Within transition-state theory on rev-vdW-DF2//r2SCAN+rVV10, the reaction [C4H7O2]* + MoO2Cl2 → Cl* + [C4H7O2]MoO2Cl at a full inhibitor layer of butanoic acid (bound by nPrCOOH + OH* → C4H7O2* + H2O; 3.4 per nm²) on amorphous SiO2 with 4.1 OH/nm² (surface cell area 1.45 nm², p = 10 Pa) (remark: not checked against measurements; one patch of a glass that a learned potential made; the slab has a lower form; with estimated vibrations) is found to have a log10 k_fwd (k_fwd in s⁻¹, adsorbed reactant) at 400 °C of -0.8.